We ran r2SCAN on CoCr2Se3S (Cm) (at 600 K) and found that its frequency ω at which the normalized cumulative κ_L of 100 nm grains reaches 50% is 65 cm-1 and its frequency ω at which the normalized cumulative κ_L of 100 nm grains reaches 90% is 138 cm-1.

When Y₂Si₄CN₆ (P2₁/c) (evaluated at temperature T = 600 K) is calculated with r2SCAN, the frequency ω at which the normalized cumulative κ_L of 100 nm grains reaches 50% is 171 cm-1 and the frequency ω at which the normalized cumulative κ_L of 100 nm grains reaches 90% is 614 cm-1.